Simulation summary

| formula | space group | system | expt. | theory | theoretical max. energy gap near E_F [eV] | theoretical energy gap between occupied and unoccupied states [eV] |
|---|---|---|---|---|---|---|
| hexagonal TiBaO3 | - | - | TiBaO3 (P4mm): band gap 3.3 eV (n-type) | PBE0 | 4.065 | 4.065 |
| AlIn5P2As4 | P3m1 | Te(P) center (next to 3 Al and 1 In), substituted fraction x = 1/8 | - | r2SCAN+D3(BJ) | 0.502 | 0.000 |
| Y2C3N6 | C2/m | Cl substituting for N (site 3 of 3), 8.33% Cl | - | DD-RSH-CAM | 5.461 | 5.461 |
| Hg2CdSeTe2 | C2 | In(Cd) center, substituted fraction x = 1/4 | - | hybrid DFT (HSE06) | 0.552 | 0.000 |